Simulation summary

r²SCAN run on C₂Mo₂N₃Ti₃ (space group R3m) finished: formation energy per atom = -1.01 eV per atom
PET-OMat-S (machine-learned potential) run on Zr2Co2Au (space group Immm) (remark: without LO-TO splitting) finished: maximum zone-center phonon frequency (no LO-TO splitting) = 270 cm^-1
LDA run on BaB2F8 (space group P-3m1) (remark: doubtful: it includes the strain energy of another functional's geometry) finished: formation energy per atom = -3.41 eV per atom
r²SCAN run on In₂NaNi₂ (space group C2/m) finished: bulk modulus B = 59 GPa